Simulation summary

Formula, Symmetry, Theory, Remark, Magnetization M [μ_B/atom]
rhombohedral TlPF6, "R-3, no. 148", r²SCAN+rVV10, -, 0.00
monoclinic VO2, "P21/c, no. 14", SCAN, -, 0.33
cubic In7Se2S6, "Fm-3m, no. 225", r²SCAN, -, 0.00
tetragonal TlAgHg2As2Se6, "I-42m, no. 121", r²SCAN+rVV10, -, 0.00
Hf3Ni3Sb4, I-43d, HSEsol, -, 0.00
cubic Be4SiP4, "P-43m, no. 215", r²SCAN, -, 0.00
CuTaO3, C2/m, r²SCAN+U, -, 0.00
MgB2Se4, I-4, r²SCAN+rVV10, -, 0.00
tetragonal LuIrPt2Si, "P4mm, no. 99", GGA-PBEsol, -, 0.00
tetragonal RbUSbO6, "P41, no. 76", r²SCAN, -, 0.00
tetragonal Os2TiAl, "P4/mmm, no. 123", r²SCAN, -, 0.00
rhombohedral ThMnFe3P12, "R-3, no. 148", r²SCAN, the magnetic order is undecided, 0.06
hexagonal CaLaGa4, "P6/mmm, no. 191", vdW-DF-cx, -, 0.00
orthorhombic Zr6Re2Os, "Cmcm, no. 63", r²SCAN, -, 0.00
As2O5, Pnma, HSE, -, 0.00
hexagonal Ca7Pb6La2Ge6Si3O34, "P-6, no. 174", r²SCAN, -, 0.00